DFT results

Formula; Space group; Functional; Lowest optical vibration at Γ [cm⁻¹]
triclinic gadolinium pyrosilicate; -; DFT (r2SCAN); 43
BaNd2CoO5; Immm; DFT (r2SCAN); -83